DFT results

formula; case; method; remark; E_t − E_v (0/-1), a-Hf0.5Zr0.5O2 [eV]
an O vacancy with added N near the interface of amorphous Hf0.5Zr0.5O2 on amorphous SiO2; 1.2 Å into the amorphous Hf0.5Zr0.5O2 from interface 1; TASK; "one site in one model; a metastable level in HSE06; the same calculation in HSE06 missed its lab check"; 1.29